Calculated properties

According to HSE06, a neutral Te monovacancy (site 4 of 6) in monoclinic Cd2ZnTe3 (Pm) (24-atom supercell, referenced to the pure elements) (remark: doubtful: it includes the strain energy of another functional's geometry) has a formation energy of 2.91 eV.